* monoclinic Hf3SnO8 in P2: PBEsol (remark: doubtful) harmonic average of the effective mass of holes over crystal directions 2.202 mₑ
* hexagonal V4AuCuC2 in P-6m2, Ni atom occupying a Cu lattice site, 1 out of 4: HSE06 DOS near EF (about ±0.4 eV) 0.432 states/eV per atom
* ScZrZn2 in Cmcm, (010) surface, 9.3 Å film: r2SCAN surface energy 1.6 J/m^2
* rhombohedral K4Au7Ge2 in R-3m: r²SCAN+SOC DOS near EF (about ±0.4 eV) 0.234 states/eV per atom
* trigonal Ta2TiSiC4 in P3m1: r2SCAN DOS near EF (about ±0.4 eV) 0.373 states/eV per atom
* TiRuRhAl in F-43m, (110) surface, 10.6 Å film: HSE06 workfunction 4.4 eV
* MnZnTi2O6 in R3, In substituting for Zn, 1 in 4: r2SCAN (remark: doubtful: the run may have ended in a false, metastable or unconverged electronic or spin state) total spin moment per cell 21 μB
* monoclinic Mg2VO3 in C2/m: mTASK maximum atom-resolved spin moment 2.699 μB
* trigonal Y2SSeH2 in P-3m1, neutral Se vacancy, 24-atom simulation cell: HSE06 calculated largest eigenvalue gap in the neighborhood of the Fermi level 1.260 eV, calculated HOMO-LUMO gap 1.080 eV
* orthorhombic Lu3NbO7 in Cmcm: SevenNet-0 (machine-learned potential) polycrystalline shear modulus in the Voigt-Reuss-Hill approximation 50.74 GPa, Hill-averaged Young's modulus 136.4 GPa, highest Γ-point phonon frequency of the simulation cell 872.9 cm⁻¹, Poisson's ratio (Hill) 0.344, polycrystalline longitudinal elastic wave velocity vl 4.956 km/s, transverse elastic wave velocity in the polycrystal 2.414 km/s
* orthorhombic W4Mo3CrC8 in Amm2, neutral Mo vacancy (site 3 of 3), 32-site supercell, all Δμ = 0 relative to the elemental phases: r2SCAN E_form 6.0 eV
* orthorhombic Cs2PdTe2 in Immm, (100) surface plane, 4.1 Å thick film: HSE06 electron affinity χ 2.7 eV